Computed values

When IrTe2 (P-3m1) (no spin) is calculated with r2SCAN+rVV10, the density is 10.17 g/cm³, the cohesive energy is 4.51 eV/atom and the states at Fermi level is 0.566 per eV per atom. When IrTe2 (P-3m1) is measured, the density is 10.3 g/cm³ (X-ray density).